Bi1 Fe9 Ge4 Hf1 Si2 (No. 160) was studied in r²SCAN, where its density equals 8.64 g cm⁻³, its formation energy with respect to competing phases equals 104 meV/atom, its E_coh equals 4.55 eV per atom and its density of states at the Fermi level equals 0.39 per eV per atom.
Within r2SCAN+DMFT at 600 K with a fixed double counting, B2 Cr1 Mo2 (No. 127) (double counting: fixed, bands: r2scan, kelvin: 600) is found to have a magnetic-ion contribution to the states at the poorer edge of the DMFT gap (0 if there is no gap or a wide band sets it) of 0.00 %.